First-principles data

Formula, Symmetry, Method, net magnetization [μB per atom]
CoAl, No. 156, DFT (PBE), 0.62
AgCrZrS4, No. 10, DFT (PBE), 0.43